PBEsol on HSE06 geometries predicts that the W_Al defect in aluminium nitride (charge 0, spin 3/2, about Cs symmetry, nucleus: Al with 4 N at 1.88 to 1.89 Å, 3.23 Å from the atom with the most spin) (remark: the ground state is unsure; the isotropic part lacks core polarization) has an isotropic ²⁷Al HFCC of 16.4 MHz and an axial part b of the aluminum-27 hyperfine interaction (A∥ = A_iso + 2b) of 1.12 MHz.

r2SCAN on HSE06 geometries predicts that a H_i-Zr_Al pair in alpha-aluminium oxide [R-3c] (charge -1, spin 1/2, about C1 symmetry, nucleus: Al with 6 O at 1.82 to 1.98 Å, 3.63 Å from the atom with the most spin) (remark: the isotropic part lacks core polarization) has an isotropic ²⁷Al HFCC of 19.2 MHz and an axial part b of the aluminum-27 hyperfine interaction (A∥ = A_iso + 2b) of 0.86 MHz.

hybrid DFT (HSE06) gives an Y_Zr-Al_Zr pair in monoclinic zirconium oxide [P21/c] (charge -1, spin 1/2, about C1 symmetry, nucleus: Al with 6 O at 1.86 to 2.12 Å, part of the defect, 1.89 Å from the atom with the most spin) (remark: this charge is never the stable one; the isotropic part lacks core polarization) an isotropic ²⁷Al HFCC of -13.9 MHz and an axial part b of the aluminum-27 hyperfine interaction (A∥ = A_iso + 2b) of 0.83 MHz.

PBEsol on HSE06 geometries gives Al on Si's site next to Y on Zr's site in ZrSiO4 [I41/amd] (charge -1, spin 1/2, about Cs symmetry, nucleus: Al with 4 O at 1.70 to 1.80 Å, part of the defect, 1.8 Å from the atom with the most spin) (remark: the isotropic part lacks core polarization) an isotropic ²⁷Al HFCC of -20.3 MHz and an axial part b of the aluminum-27 hyperfine interaction (A∥ = A_iso + 2b) of 0.90 MHz.